Calculated properties

In4Sn5Bi [P4/mmm, No. 123]; DFT-r2SCAN; density: 7.65 g/cm3
Mg4Pt5Sn6 [R3m, No. 160]; DFT-r2SCAN; Re εr at 633 nm wavelength: -9.9; imaginary part of the dielectric function at 633 nm: 7.0